With r2SCAN meta-GGA, we obtain for orthorhombic Nb2MoCr in Imma, no. 74 a colour CIELAB (L*) of 82, a colour CIELAB (a*) of 0.00, a colour CIELAB (b*) of 0.00 and a colour CIELAB (C*) of 0.00.